Computed values

Compound & Space group & Functional & Remark & Energy of formation [eV/atom] \\
\hline
Co2Ni5 & Immm & WC & doubtful: it includes the strain energy of another functional's geometry & 0.00 \\
Pb$_{2}$SnGeF$_{8}$ & P4mm, No. 99 & rVV10 & - & -2.41 \\
Ga2NP & Cm & DFT (r2SCAN) & doubtful: it includes the strain energy of another functional's geometry & -0.41 \\
ScAlN$_{2}$ & Pna2$_{1}$, No. 33 & r²SCAN+rVV10 & doubtful: it includes the strain energy of another functional's geometry & -1.82 \\
LuNbO4 & I41/amd & DFT-PBEsol & - & -3.19 \\
K2OsCl3Br3 & Fmm2 & DFT-PBEsol & - & -1.12 \\
Ga$_{5}$P$_{4}$As & R3m, No. 160 & DFT (r2SCAN) & doubtful: it includes the strain energy of another functional's geometry & -0.50 \\
Li$_{4}$Rh$_{2}$HgSi & R3m, No. 160 & DFT-PBEsol & doubtful: it includes the strain energy of another functional's geometry & -0.41 \\